DFT results

| Formula | Symmetry | Case | Theory | Result |
|---|---|---|---|---|
| InGaAlTe3 | Cm | +0.8% biaxial strain in the (001) plane | HSE06+D3 | lattice constant a 18.27 Å; lattice constant b 4.192 Å; lattice constant c 10.84 Å; density 4.935 g/cm³; mean distance to the nearest neighbour 2.627 Å; shortest distance from Te to its first shell of neighbours 2.634 Å |
| Ag4Co3IrTe8 | No. 166 | - | SevenNet-l3i5 (machine-learned potential) | volume 26.1 Å³ per atom |
| BiGa2FeO6 | R3 | on the lattice of BiIn2FeO6 | r2SCAN+rVV10 | calculated band gap 1.35 eV |
| Mo4Re | No. 87 | - | PET-OMat-S (machine-learned potential) | energy of formation 0.02 eV per atom |
| Cd3Mg3S2Se4 | No. 156 | -3% [11-20] uniaxial strain | HSE | calculated band gap 2.13 eV |
| TaNbRu2Cu4 | No. 25 | +1% [001] uniaxial strain | r²SCAN | density of states within about 0.2 eV of the Fermi level 0.655 states/eV per atom; energy relative to the unstrained cell 0.608 meV/atom; uniaxial stress, positive in tension 1.131 GPa |
| SrMnIn3 | Pm-3m | -1% uniaxial strain along [001] | GGA-PBEsol | largest spin moment on one atom 2.290 μB; energy relative to the unstrained cell 1.327 meV/atom; uniaxial stress, positive in tension -1.535 GPa |
| C5H4N2O3S2 | P-1 | at 1 GPa | rVV10 | calculated band gap 1.96 eV |